Compound	Symmetry	System	Theory	Remark	Result
freestanding (010)-oriented monoclinic ZrO₂ (P21/c) thin film with a thickness of 6 cation layers	-	with 1 × (O replaced by 2 F) on each face per 27 Å² cell	HSE06 on r²SCAN+rVV10 geometries	not checked against measurements; the k-mesh can miss a band edge	electron affinity from the bulk CBM, averaged over both surfaces 3.80 eV
regular Al-O bond near the interface of Al2O3 on GaN(0001)	-	1.6 Å into the amorphous Al2O3 from interface 1, the Ga face, (0001), of GaN against Al2O3, total charge 0, reaction: Al-O + H2O → Al-OH + H-O	hybrid DFT (HSE06)	one path at one site in one model; the bonds that change differ from those named; not checked against measurements	initial-state energy, E_IS, with the lone neutral site and H₂O in the gas phase as the energy zero 0.35 eV; final-state energy on the reaction path, measured from the unreacted neutral site and isolated H₂O 0.86 eV
La-doped wurtzite GaN with La on 16.7% of cation sites	-	(0001) film at +3% biaxial strain, one quasi-random Ga40La8N48 cell	DFT (LDA)	not checked against measurements	κ_⊥ (static, perpendicular to c, fixed strain) 14.06; ε_∥(0) for E ∥ c at fixed strain 15.40
hcp Ru(10-10) with one adsorbed Al atom per cell	-	cut with its top layer 0.78 Å above the next, 92 Å² surface cell	r²SCAN + Boltzmann transport	this method missed its lab check	surface diffuseness 1 − p (0 = fully specular) 0.668; current-direction-averaged slope of film resistivity versus inverse thickness per surface, thick-film limit 4.52 μΩ cm nm; resistivity increase due to surface scattering times film thickness, per surface, for thick films carrying current along [12̄10] 5.54 μΩ cm nm; resistivity increase due to surface scattering times film thickness, per surface, for thick films carrying current along [0001] 3.48 μΩ cm nm; effective diffuse-scattering area per defect 19.7 Å²; increase in ρt over the clean surface, normalized to 1 defect per nm² 1.33 μΩ cm nm
pyridine adsorbed on Ge(100)-(2×1), with one OH and one H on each dimer, and every OH on the same side of the row	-	coverage 0.78 per nm², intact	rev-vdW-DF2//r²SCAN+rVV10	not checked against measurements	adsorption energy, negative when adsorption is favourable -0.67 eV
α-quartz SiO2	P3221	C on O's site, in its lowest form at each charge	hybrid DFT (HSE06)	the supercell may bias an open shell's anisotropy; not checked against measurements	change in defect formation energy at -1.5% volumetric strain under hydrostatic deformation, charge state 0 39 meV; change in defect formation energy at +1.5% volumetric strain under hydrostatic deformation, charge state 0 -38 meV; E_form(ε_biax = -2%) − E_form(ε_biax = 0), (001) plane, q = 0 95 meV; E_form(ε_biax = +2%) − E_form(ε_biax = 0), (001) plane, q = 0 -96 meV; strain-induced shift in formation energy for the lowest-energy defect orientation, uniaxial stress along [100], -1% strain, q = 0 8 meV; strain-induced shift in formation energy for the lowest-energy defect orientation, uniaxial stress along [100], +1% strain, q = 0 -51 meV
the gas-phase ion-pair formation e⁻ + CFCl2I → CCl2I⁺ + F⁻ + e⁻	-	-	B2GP-PLYP-D3(BJ)//ωB97X-D3(BJ)	not checked against measurements	thermochemical onset at 0 K 8.69 eV
adsorbate-free NiAl(110) paired with non-crystalline SiO₂ bearing 4.1 OH per square nanometre	-	initial uptake of bis(cyclopentadienyl)ruthenium with no inhibitor, precursor at 10 Pa	transition-state theory on r²SCAN+rVV10 (no better than guessing on published processes)	this method missed its lab check on sticking probabilities; first steps on ideal surfaces, not a film's selectivity; one patch of a glass that a learned potential made; the slab has a lower form; this approach missed its lab check on selectivity; uptake on NiAl(110) may be too high	log₁₀(r(NiAl(110))/r(SiO₂)), T = 150 °C 13.9; log₁₀(r(NiAl(110))/r(SiO₂)), T = 250 °C 10.4; log₁₀(r(NiAl(110))/r(SiO₂)), T = 350 °C 8.2
O₂_i molecule in a-In-Ga-Zn-O at an In:Ga:Zn atomic ratio of 4:2:3	-	-	hybrid DFT (HSE06)	a learned potential made the glass; not checked against measurements, and a related check on crystals missed	σ[ε(-1/-2)] across void-adjacent sites 0.31 eV; σ[ε(0/-2)] across void-adjacent sites 0.27 eV; σ[ε(0/-1)] across void-adjacent sites 0.21 eV
gallium monophosphide (GaP)	-	As interstitial (Asᵢ)	r²SCAN with HSE06 band edges	a lower state may be missing; a charge may not be stable; the guest may have taken a host atom's site	charge-state transition level (+2/+1) referenced to the VBM 0.12 eV; charge-state transition level (+2/+1) under the CBM 2.14 eV
Ba₅Ga₅Pb	P6̄m2, #187	r2SCAN structure	DFT-PBEsol	-	average Fermi velocity 4.45 ×10⁵ m/s
porous carbon-doped oxide (SiCOH) with a methyl-to-silicon ratio of 2:3 (Si₂₇C₁₈O₄₅H₅₄ supercell)	-	reaction Si-CH3 + NH3 → Si-NH2 + CH4 of one molecule with one Si-CH3 bond, lowest found in a search over such bonds	r²SCAN+rVV10	this method missed its lab check on reaction energies; the glass is a bond-switching model	E(reacted glass) + E(gas-phase by-product) − E(pristine glass) − E(gas-phase reactant) -0.78 eV
vacant O site with NH introduced, near the interface of amorphous Al₂O₃ on amorphous InGaZnO₄	-	5.1 Å into the amorphous Al2O3 from interface 1	TASK	one site in one model; one charge is only metastable; the glass itself may hold the carrier; the passivant doesn't stay bonded at the defect; the same calculation in HSE06 missed its lab check	E_t − E_v (+1/0), a-InGaZnO₄ -0.68 eV
(0001) surface of β-Si₃N₄ with 6.0 NH₂ nm⁻² and 6.0 NH nm⁻²	-	etch step (*N)2SiF2 + HF(g) + NH3(g) → (*N)SiF3 + *NH + NH3(g) (HF breaking the Si-N back bond, with NH3 as the proton's relay; once the site has reacted with 1 HF; the site also has a dative bond to *NH2), 1.50 nm² cell	transition-state theory on RPBE//r²SCAN+rVV10	r2SCAN+rVV10 missed its lab check on barriers	log10 of the surface reaction rate constant in s⁻¹ at 25 °C, from the adsorbed state -22.7; log10 of the surface reaction rate constant in s⁻¹ at 250 °C, from the adsorbed state -7.7; log10 of the surface reaction rate constant in s⁻¹ at 600 °C, from the adsorbed state 0.3
reaction tmeda* → CH3N(CH3)CH2CHN(CH3)CH3* + H* on Si-terminated CoSi2(111)	-	tmeda: tetramethylethylenediamine	r²SCAN+rVV10//rev-vdW-DF2	the same calculation in rev-vdW-DF2 missed its lab check	activation energy (E_a) relative to the adsorbed reactant state 1.06 eV; TS energy vs. gas-phase reactant -0.82 eV
amorphous In-Ga-Zn oxide (In:Ga:Zn = 2:1:2)	-	Ga atom (bonded to 4 O; 3.70 Å from the defect) at interstitial H (charge -1; as H on metal; nearest metals Zn at 1.7 Å, In at 1.8 Å, In at 2.4 Å, In at 3.1 Å and Zn at 3.6 Å)	HSE06 on r²SCAN geometries	such values missed their lab check; a learned potential made the glass; usually not the lowest form at this charge	⁷¹Ga quadrupolar coupling constant C_Q -13.6 MHz
vacuum-separated Hf₀.₅Zr₀.₅O₂ (101) slab containing 8 cation planes and constructed from the non-centrosymmetric orthorhombic structure (space group Pca2_1)	-	polar axis c, Hf and Zr in alternate planes, with 2 × (F⁻ added on the positive face and O replaced by F on the negative face) per 37 Å² cell	r²SCAN on r²SCAN+rVV10 geometries	not checked against measurements; it may have no barrier to the lower form; only metastable	vacuum level offset ΔE_vac (positive polar face minus negative polar face) -1.15 eV
Pt2Si	I4/mmm	Si on Pt's site	r²SCAN + defect scattering theory	not checked against measurements; spin-orbit coupling would change it	isotropic average of the dilute-limit defect resistivity per at.% 18.6 μΩ cm per at.%; a-axis residual resistivity per atomic percent in the dilute limit 25.9 μΩ cm per at.%; Δρ_0,c per at.% in the dilute limit 3.96 μΩ cm per at.%
bilayer 3R-MoSe₂ with stacking sequence AbA-BcB from bottom to top	-	at -4% biaxial strain, sites lettered from the bottom, anions in capitals	rev-vdW-DF2	not checked against measurements	VBM relative to the vacuum level above -5.371 eV; E_CBM − E_vac (top side) -4.260 eV
SiHBr⁺ + I + 2e⁻ channel in electron ionization of gaseous SiHBrI	-	-	ωB97M-V//ωB97X-D3(BJ)	not checked against measurements	thermochemical onset at 0 K 10.72 eV
melt-quenched amorphous InGaZnO₄ (quench rate 270 K/ps)	-	In atom (bonded to 4 O and 1 H; to 5 O without the defect; 1.78 Å from the defect) at interstitial H (charge -1; as H on metal; nearest metals Zn at 1.7 Å, In at 1.8 Å, Ga at 2.5 Å, Zn at 3.3 Å and Zn at 3.3 Å)	HSE06 on r²SCAN geometries	such values missed their lab check, which had only other elements; a learned potential made the glass; usually not the lowest form at this charge; the sign means little, as η is near 1	¹¹⁵In quadrupolar coupling constant C_Q -180 MHz
ZnMe2 adsorbed on Ir(111), with a quarter layer of O in fcc hollows (2×2)	-	coverage 0.98 per nm², reacted: split into ZnCH3 (on Ir) and CH3 (on Ir), 1 Zn-C bond opened	rev-vdW-DF2	-	shortest C-Ir bond length between adsorbate and surface 2.12 Å
perovskite SrTiO3 with 2 Y for Sr and 1 Sr vacancy in 8 formula units	-	lowest arrangement found, stress-free, space group Pmm2, pseudocubic axes a ≤ b ≤ c	r²SCAN+rVV10	not checked against measurements; the cell is polar, so this may be a frozen ferroelectric's response; omits the quantum motion that keeps real SrTiO3 non-polar; includes local shifts around the defects	ionic polarisation using formal charges 40.3 μC/cm²
isolated neutral Al–Tl atom pair	-	lowest electronic state found, relative to the separate atoms	scalar-relativistic CCSD(T)	not checked against measurements; lacks spin-orbit coupling, which matters here	interatomic potential at 1 Å 134.4 eV; interatomic potential at 1.1 Å 86.18 eV; interatomic potential at 1.2 Å 56.25 eV; interatomic potential at 1.3 Å 37.27 eV; interatomic potential at 1.4 Å 24.92 eV; interatomic potential at 1.5 Å 16.67 eV
Si(110), with one H on each top Si atom	-	reaction Si-H* + SnCl4 → Si-SnCl3* + HCl, 1.25 nm² cell	r²SCAN+rVV10	not checked against measurements	reaction energy with the products still adsorbed, referenced to the separated reactants -0.30 eV; overall energy change of reaction from isolated reactants to isolated products -0.03 eV; ΔE_des (gaseous product) 0.27 eV
dissociation of adsorbed Ta(C₂H₅)I₄ into adsorbed TaI₄ and C₂H₅ on the Al-terminated Al₃Ta(110) surface	-	-	harmonic transition-state theory on RPBE//rev-vdW-DF2	-	log10 of the rate constant of the forward reaction in s⁻¹ at 200 °C 9.9; log10 of the rate constant of the forward reaction in s⁻¹ at 300 °C 10.4; log10 of the rate constant of the forward reaction in s⁻¹ at 400 °C 10.8; common logarithm of the rate constant of the back reaction in s⁻¹ per site, at 300 °C and unit coverages -1.7
an isolated pair of neutral Ti and Ru atoms	-	lowest electronic state found, relative to the separate atoms	scalar-relativistic LDA	not checked against measurements	interatomic potential at 1.2 Å 25.75 eV; interatomic potential at 1.3 Å 10.34 eV; interatomic potential at 1.4 Å 1.153 eV; interatomic potential at 1.5 Å -4.077 eV; interatomic potential at 1.6 Å -6.832 eV
SiI₂OC(CH₃)(CHC(CH₃)(O))* → acac* + SiI₂* on the Si-terminated IrSi(011) surface (b < a < c)	-	acac: acetylacetonate	harmonic transition-state theory on optB88-vdW//rev-vdW-DF2	the same calculation in rev-vdW-DF2 missed its lab check on barriers	log10 of the rate constant of the forward reaction in s⁻¹ at 200 °C 2.4; log10 of the rate constant of the forward reaction in s⁻¹ at 300 °C 4.6; log10 of the rate constant of the forward reaction in s⁻¹ at 400 °C 6.1; common logarithm of the rate constant of the back reaction in s⁻¹ per site, at 300 °C and unit coverages 7.3
surface decomposition of Al(CH₃)ClI* to Al(CH₃)I* + Cl* on the Al termination of Al₃Ti(110)	-	-	r²SCAN+rVV10//rev-vdW-DF2	the same calculation in rev-vdW-DF2 missed its lab check	activation energy (E_a) relative to the adsorbed reactant state 0.24 eV; TS energy vs. gas-phase reactant -1.74 eV
P42/nmc-phase HfO₂ whose cation sites are 6.25% Gd and whose O sites are 1.56% vacant, the vacancies compensating the dopant	-	clamped to the polar phase's (111) plane at 0% biaxial strain, in its own lowest orientation, one quasi-random Hf30Gd2O63 cell	DFT-PBEsol	not checked against measurements; the tetragonal cell is distorted, and is tetragonal only on average	pseudocubic short-axis length 5.079 Å; intermediate axis length of the pseudocubic unit cell 5.092 Å; longest edge of the pseudocubic cell 5.163 Å
sinoite (disilicon dinitride oxide)	-	Ru interstitial (Ruᵢ)	hybrid DFT (HSE06)	a lower state may be missing; this method missed its lab check	highest stable charge state 2 e
reaction MoO2Br2(g) + 3 SiH4(g) → Mo(s) + SiBr2(g) + 2 SiO(g) + 6 H2(g)	-	-	rev-vdW-DF2	this method missed its lab check, putting depositions too far uphill	ΔE_el for the reaction 3.03 eV; reaction free energy ΔG(T = 200 °C, p_i = 1 bar for each gas) -0.24 eV; reaction free energy ΔG(T = 300 °C, p_i = 1 bar for each gas) -0.86 eV; reaction free energy ΔG(T = 400 °C, p_i = 1 bar for each gas) -1.49 eV